Calculated properties

The Si-Si pair (Si_{Hf}–Si_{Hf}) in polar orthorhombic HfO2 [Pca2_1, no. 29] (charge +1, spin 1/2, about C1 symmetry, nucleus: Hf with 7 O at 2.04 to 2.32 Å, 2.32 Å from the atom with the most spin) was studied in DD-PBE0 on HSE06 geometries (remark: a lower, rearranged state exists; the electron may be partly the host's own; the isotropic part lacks core polarization), where its Hf-177 isotropic HFCC equals -10.2 MHz and its axial part (A∥ − A_iso)/2 of the ¹⁷⁷Hf hyperfine tensor equals -0.49 MHz.